DFT results

Within SevenNet-0 (machine-learned potential), V₂Cr₃ (space group I4/mmm) is found to have a volume of 12.1 Å^3/atom.
Within vdW-DF2, Mn₃Ir (space group I4/mmm) (remark: doubtful: it includes the strain energy of another functional's geometry) is found to have a ΔEf of 0.05 eV per atom.